We ran PBE on cubic SiC7 (P-43m) (biaxially strained by +0.8% in the (001) plane) and found that its lowest optical phonon frequency at Γ (imaginary shown as negative) is 524.1 1/cm.
When an atomically thin sheet of WCrO6 (at the lattice parameters of WMoO6) is calculated with SevenNet-0 (machine-learned potential), the lowest optical phonon frequency at Γ (imaginary shown as negative) is -227.2 1/cm.
When hexagonal K6MgTe4 (P63mc) is calculated with PET-MAD-S 1.6 (machine-learned potential), the lowest optical phonon frequency at Γ (imaginary shown as negative) is 38.40 1/cm.
We ran PET-MAD-S 1.6 (machine-learned potential) on orthorhombic Sn2GePb (Pmm2) and found that its lowest optical phonon frequency at Γ (imaginary shown as negative) is 34.35 1/cm.
We ran PBEsol on trigonal YGaAlN3 (P3m1) and found that its lowest optical phonon frequency at Γ (imaginary shown as negative) is 63.32 1/cm and its one-third of the trace of the high-frequency dielectric tensor is 6.619.
When tetragonal ordered Hf0.5Zr0.5O2 (I41/a) is calculated with PBEsol, the lowest optical phonon frequency at Γ (imaginary shown as negative) is 85.54 1/cm, the one-third of the trace of the high-frequency dielectric tensor is 5.365, the direction-averaged n(0) is 2.316 and the birefringence Δn (ne − no) is -0.116.
We ran LDA on hexagonal GeC (P63/mmc) (at 1.5 GPa) and found that its lowest optical phonon frequency at Γ (imaginary shown as negative) is 28.92 1/cm.
We ran WC on 2H-SiC (P63mc) (-1% uniaxial deformation along [0001]) and found that its lowest optical phonon frequency at Γ (imaginary shown as negative) is 253.5 1/cm.
We ran PBE on L21 Ni2MnGe and found that its lowest optical phonon frequency at Γ (imaginary shown as negative) is 131.2 1/cm.
We ran PET-MAD-S 1.6 (machine-learned potential) on tetragonal La2Pd2Bi (P4/mbm) and found that its lowest optical phonon frequency at Γ (imaginary shown as negative) is 51.18 1/cm.
We ran MACE-MPA-0 (machine-learned potential) on cubic KLaHfBiO6 (F-43m) and found that its lowest optical phonon frequency at Γ (imaginary shown as negative) is -252.4 1/cm.
We ran SevenNet-0 (machine-learned potential) on trigonal La2ScLuO6 (P3m1) and found that its lowest optical phonon frequency at Γ (imaginary shown as negative) is 48.53 1/cm.